Computed values

## an O vacancy near the interface of amorphous Al2O3 on amorphous InGaZn4O7, 1.9 Å into the amorphous Al2O3 from interface 1, at a site bonded to 4 Al
HSE results
remark: one site in one model; shallow levels aren't counted; a lower structure may be missing
stable charge across the gap of amorphous InGaZn4O7: 2 e

## O vacancy with 2 added F atoms near the amorphous HfO2/amorphous InGaZn4O7 interface, a-HfO2 side of interface 1, d = 0.2 Å
HISS results
remark: one site in one model; shallow levels aren't counted
stable charge across the gap of amorphous InGaZn4O7: 0.00 e